Task: estimate the HSE result for Ga<sub>2</sub>La<sub>4</sub>O<sub>9</sub> cuspidine.
Answer: static dielectric constant 16